Computed values

amorphous Si80B20 oxide by r2SCAN+rVV10 (remark: a learned potential made the glass; the cells have voids) => electronic dielectric constant 2.16, static dielectric constant ε_0 3.77
amorphous S-Ge-Si (10 at.% Ge and 5 at.% Si, balance S) by r2SCAN+rVV10 (remark: a learned potential made the glass) => electronic dielectric constant 4.33, static dielectric constant ε_0 5.05
amorphous ITZO (In:Zn:Sn = 43:39:18) by r2SCAN+rVV10 (remark: a learned potential made the glass) => electronic dielectric constant 4.40, static dielectric constant ε_0 15.0
amorphous Si88Al12 oxide by r2SCAN+rVV10 (remark: a learned potential made the glass; the cells have voids) => electronic dielectric constant 2.19, static dielectric constant ε_0 4.00
amorphous titanium lead niobium oxide (Pb/(Ti+Pb+Nb) = 0.19, Nb/(Ti+Pb+Nb) = 0.16) by r2SCAN+rVV10 (remark: a learned potential made the glass) => electronic dielectric constant 5.37, static dielectric constant ε_0 33.3
amorphous zirconium aluminum tantalum oxide (Al/(Zr+Al+Ta) = 0.34, Ta/(Zr+Al+Ta) = 0.29) by r2SCAN+rVV10 (remark: a learned potential made the glass) => electronic dielectric constant 4.06, static dielectric constant ε_0 17.5
amorphous SiCaON (27.2 at.% Si, 16 at.% Ca, 29.5 at.% O and 27.3 at.% N) by r2SCAN+rVV10 (remark: a learned potential made the glass) => electronic dielectric constant 3.34, static dielectric constant ε_0 10.2
amorphous Si54Al23La18B5 oxide by r2SCAN+rVV10 (remark: a learned potential made the glass) => electronic dielectric constant 2.67, static dielectric constant ε_0 7.81
amorphous silicon aluminum strontium oxide (Al/(Si+Al+Sr) = 0.33, Sr/(Si+Al+Sr) = 0.09) by r2SCAN+rVV10 (remark: a learned potential made the glass) => electronic dielectric constant 2.41, static dielectric constant ε_0 5.90
amorphous silicon zinc oxide (Zn/(Si+Zn) = 0.4) by r2SCAN+rVV10 (remark: a learned potential made the glass) => electronic dielectric constant 2.59, static dielectric constant ε_0 6.43
amorphous Hf oxynitride with 35% N by r2SCAN+rVV10 (remark: a learned potential made the glass) => electronic dielectric constant 5.53, static dielectric constant ε_0 25.2
amorphous Nb-Ta-O (cation ratio Nb:Ta = 51:49) by r2SCAN+rVV10 (remark: a learned potential made the glass) => electronic dielectric constant 4.35, static dielectric constant ε_0 22.9
amorphous silicon potassium boron oxide (K/(Si+K+B) = 0.29, B/(Si+K+B) = 0.21) by r2SCAN+rVV10 (remark: a learned potential made the glass) => electronic dielectric constant 2.16, static dielectric constant ε_0 5.52
amorphous hafnium silicon strontium zirconium oxide (Si/(Hf+Si+Sr+Zr) = 0.24, Sr/(Hf+Si+Sr+Zr) = 0.11, Zr/(Hf+Si+Sr+Zr) = 0.11) by r2SCAN+rVV10 (remark: a learned potential made the glass) => electronic dielectric constant 3.68, static dielectric constant ε_0 15.2
amorphous IGTO (Sn:In:Ga = 52:26:22) by r2SCAN+rVV10 (remark: a learned potential made the glass) => electronic dielectric constant 4.24, static dielectric constant ε_0 14.2
amorphous hafnium magnesium oxide (Mg/(Hf+Mg) = 0.42) by r2SCAN+rVV10 (remark: a learned potential made the glass) => electronic dielectric constant 3.84, static dielectric constant ε_0 17.5
amorphous boron aluminum barium oxide (Al/(B+Al+Ba) = 0.24, Ba/(B+Al+Ba) = 0.1) by r2SCAN+rVV10 (remark: a learned potential made the glass) => electronic dielectric constant 2.42, static dielectric constant ε_0 6.18
amorphous Si49Al34Mg17 oxide by r2SCAN+rVV10 (remark: a learned potential made the glass) => electronic dielectric constant 2.47, static dielectric constant ε_0 5.98
amorphous silicon aluminum oxide (Al/(Si+Al) = 0.27) by r2SCAN+rVV10 (remark: a learned potential made the glass) => electronic dielectric constant 2.27, static dielectric constant ε_0 4.82
amorphous lanthanum tantalum silicon hafnium oxide (Ta/(La+Ta+Si+Hf) = 0.25, Si/(La+Ta+Si+Hf) = 0.21, Hf/(La+Ta+Si+Hf) = 0.1) by r2SCAN+rVV10 (remark: a learned potential made the glass) => electronic dielectric constant 3.77, static dielectric constant ε_0 17.3
amorphous indium germanium hafnium oxide (Ge/(In+Ge+Hf) = 0.22, Hf/(In+Ge+Hf) = 0.13) by r2SCAN+rVV10 (remark: a learned potential made the glass) => electronic dielectric constant 4.09, static dielectric constant ε_0 15.8
amorphous IZO (Zn:In = 65:35) by r2SCAN+rVV10 (remark: a learned potential made the glass) => electronic dielectric constant 4.50, static dielectric constant ε_0 14.8
amorphous Si41Al38Ca21 oxide by r2SCAN+rVV10 (remark: a learned potential made the glass) => electronic dielectric constant 2.56, static dielectric constant ε_0 7.28
amorphous hafnium scandium magnesium oxide (Hf0.82Sc0.13Mg0.05O1.885) by r2SCAN+rVV10 (remark: a learned potential made the glass) => electronic dielectric constant 4.36, static dielectric constant ε_0 20.7
amorphous yttrium silicon boron aluminum oxide (Si/(Y+Si+B+Al) = 0.3, B/(Y+Si+B+Al) = 0.27, Al/(Y+Si+B+Al) = 0.08) by r2SCAN+rVV10 (remark: a learned potential made the glass) => electronic dielectric constant 2.99, static dielectric constant ε_0 10.4
amorphous silicon barium oxide (Ba/(Si+Ba) = 0.4) by r2SCAN+rVV10 (remark: a learned potential made the glass) => electronic dielectric constant 2.72, static dielectric constant ε_0 9.58
amorphous ZrAlHfYON (19.1 at.% Zr, 12.6 at.% Al, 4.5 at.% Hf, 4.5 at.% Y, 32.7 at.% O and 26.7 at.% N) by r2SCAN+rVV10 (remark: a learned potential made the glass) => electronic dielectric constant 5.34, static dielectric constant ε_0 21.9
amorphous Se-S-Ge (16 at.% S and 9 at.% Ge, balance Se) by r2SCAN+rVV10 (remark: a learned potential made the glass) => electronic dielectric constant 6.72, static dielectric constant ε_0 8.10
amorphous Al55Si45 oxynitride with 6% N by r2SCAN+rVV10 (remark: a learned potential made the glass) => electronic dielectric constant 2.56, static dielectric constant ε_0 6.37
amorphous hafnium niobium oxide (Nb/(Hf+Nb) = 0.3) by r2SCAN+rVV10 (remark: a learned potential made the glass) => electronic dielectric constant 4.58, static dielectric constant ε_0 22.1
amorphous Zn67In20Ga13 oxide by r2SCAN+rVV10 (remark: a learned potential made the glass) => electronic dielectric constant 4.25, static dielectric constant ε_0 12.9
amorphous tin zinc germanium silicon oxide (Zn/(Sn+Zn+Ge+Si) = 0.23, Ge/(Sn+Zn+Ge+Si) = 0.21, Si/(Sn+Zn+Ge+Si) = 0.11) by r2SCAN+rVV10 (remark: a learned potential made the glass) => electronic dielectric constant 3.62, static dielectric constant ε_0 11.8